1. substitutionally V-doped HfS₂ (P-3m1, 2.08% of Hf sites, 3.1×10²⁰ cm⁻³), layered bulk crystal, periodic neutral dopants, pristine r2SCAN+rVV10 cell, no SOC: LAK on r2SCAN+rVV10 geometries (remark: not checked against measurements) calculated mean energy of the minority-spin V d level in the gap (above the valence band edge) 1.40 eV, calculated bottom of the minority-spin V d level in the gap (above the valence band edge) 1.35 eV, calculated top of the minority-spin V d level in the gap (above the valence band edge) 1.44 eV, filling of the minority-spin V d level in the gap 0.0 %, share on V of the minority-spin V d level in the gap 77 %